{"formula": "amorphous In-Ga-Zn oxide (In:Ga:Zn = 3:1:2)", "case": "In atom (bonded to 5 O; to 6 O without the defect; 2.48 Å from the defect) at an O vacancy holding two H (charge +2; as one H on metal and a hydroxyl; the missing O was bonded to 2 In and 1 Ga; nearest metals In at 2.1 Å, In at 2.4 Å, Ga at 2.4 Å, Ga at 3.2 Å and Zn at 3.5 Å)", "xc": "HSE06 on r2SCAN geometries", "remark": "such values missed their lab check, which had only other elements; a learned potential made the glass; the sign means little, as η is near 1", "quadrupole coupling constant C_Q of ¹¹⁵In [MHz]": -272}